DFT results

compound; space group; case; method; result
trigonal Ba₂CaF₆(11-20); P-3m1; 4.2 Å film; GGA-PBEsol; "mean distance to the nearest neighbour 2.359 Å; distance between the film's outermost nuclei 2.233 Å; shortest distance between two atoms 2.238 Å"
trigonal CdHg₂Te₃(11-20); P3m1; 4.6 Å film; r²SCAN; "mean distance to the nearest neighbour 2.763 Å; distance between the film's outermost nuclei 2.838 Å; shortest distance between two atoms 2.762 Å"
rhombohedral ordered InTe₀.₅Se₀.₅; R3m; two-dimensional crystal, 3 layers; PBE+D3(BJ); "mean distance to the nearest neighbour 2.755 Å; height between the outermost atoms 22.43 Å; mean spacing of the layers 8.477 Å"
tetragonal KLi₂PS₄(100); I-42m; 16.3 Å film; GGA-PBE; "mean distance to the nearest neighbour 2.307 Å; distance between the film's outermost nuclei 15.52 Å; shortest distance between two atoms 2.035 Å"
GaAlO3; R-3; (10-11) surface, 8.1 Å film; GGA-PBEsol; "mean distance to the nearest neighbour 1.808 Å; distance between the film's outermost nuclei 7.891 Å; shortest distance between two atoms 1.738 Å"
trigonal HgZnSeTe(11-20); P3m1; 8.6 Å film; r²SCAN; "mean distance to the nearest neighbour 2.514 Å; distance between the film's outermost nuclei 6.880 Å; shortest distance between two atoms 2.374 Å"
hexagonal RbPb₂AsBr₂(11-20); P-6m2; 4.3 Å film; r²SCAN; "mean distance to the nearest neighbour 2.964 Å; distance between the film's outermost nuclei 2.257 Å; shortest distance between two atoms 2.829 Å"
rhombohedral SnGe₃SSe₃; R3m; two-dimensional crystal, 2 layers; rev-vdW-DF2; "mean distance to the nearest neighbour 2.644 Å; height between the outermost atoms 27.17 Å; mean spacing of the layers 14.62 Å"
trigonal GaAl₂Sb₃(11-20); P3m1; 8.8 Å film; GGA-PBE; "mean distance to the nearest neighbour 2.683 Å; distance between the film's outermost nuclei 7.211 Å; shortest distance between two atoms 2.669 Å"
Ti; Fm-3m; (110) surface, 10.0 Å film; GGA-PBEsol; "mean distance to the nearest neighbour 2.770 Å; distance between the film's outermost nuclei 8.340 Å; shortest distance between two atoms 2.728 Å"
trigonal MoSeTe; P-3m1; two-dimensional crystal, 2 layers; PBE+D3(BJ); "mean distance to the nearest neighbour 2.599 Å; height between the outermost atoms 10.27 Å; mean spacing of the layers 6.849 Å"
hexagonal In₂Bi(11-20); P6₃/mmc; 11.0 Å film; GGA-PBE; "mean distance to the nearest neighbour 3.235 Å; distance between the film's outermost nuclei 8.398 Å; shortest distance between two atoms 3.119 Å"
orthorhombic Y₃Ru(100); Pnma; 10.8 Å film; GGA-PBEsol; "mean distance to the nearest neighbour 2.741 Å; distance between the film's outermost nuclei 9.152 Å; shortest distance between two atoms 2.597 Å"
trigonal zirconium(IV) telluride (ZrTe₂); P-3m1; two-dimensional crystal, 1 layer; PBE+D3(BJ); "mean distance to the nearest neighbour 2.892 Å; height between the outermost atoms 3.669 Å; lattice constant a 3.873 Å"
orthorhombic B₃SbAs₂(010); Imm2; 20.9 Å film; r²SCAN; "mean distance to the nearest neighbour 2.097 Å; distance between the film's outermost nuclei 19.62 Å; shortest distance between two atoms 2.067 Å"
4H-gold(0001); P6₃/mmc; 4.8 Å film; GGA-PBEsol; "mean distance to the nearest neighbour 2.866 Å; distance between the film's outermost nuclei 2.498 Å; shortest distance between two atoms 2.866 Å"
rhombohedral CdSiCl₆; R3; two-dimensional crystal, 1 layer; rev-vdW-DF2; "mean distance to the nearest neighbour 2.293 Å; height between the outermost atoms 2.656 Å; lattice constant a 6.318 Å"
KNaI2; R-3m; (11-20) surface, 9.4 Å film; GGA-PBEsol; "mean distance to the nearest neighbour 3.181 Å; distance between the film's outermost nuclei 7.266 Å; shortest distance between two atoms 3.055 Å"
monoclinic Zn₂As₃I(001); C2/c; 15.4 Å film; GGA-PBE; "mean distance to the nearest neighbour 2.519 Å; distance between the film's outermost nuclei 15.00 Å; shortest distance between two atoms 2.420 Å"
CuPt-ordered In₀.₅Al₀.₅P(11-20); -; 4.0 Å film; GGA-PBEsol; "mean distance to the nearest neighbour 2.352 Å; distance between the film's outermost nuclei 2.639 Å; shortest distance between two atoms 2.297 Å"
zinc monoselenide (ZnSe); -; (11-20) thin film, about 8 Å thick, with S for the outermost Se; GGA-PBE; "mean distance to the nearest neighbour 2.333 Å; height between the outermost atoms 5.990 Å; distance from a replaced site to the nearest atom of the rest of the film 2.278 Å"
CuO; P42/mmc; (101) surface, 10.3 Å film; GGA-PBE; "mean distance to the nearest neighbour 1.899 Å; distance between the film's outermost nuclei 8.764 Å; shortest distance between two atoms 1.846 Å"
Ag2Se; Cmcm; (010) surface, 7.8 Å film; GGA-PBEsol; "mean distance to the nearest neighbour 2.502 Å; distance between the film's outermost nuclei 7.345 Å; shortest distance between two atoms 2.474 Å"
monoclinic Co₆Pd(100); C2/m; 7.8 Å film; GGA-PBEsol; "mean distance to the nearest neighbour 2.355 Å; distance between the film's outermost nuclei 7.169 Å; shortest distance between two atoms 2.265 Å"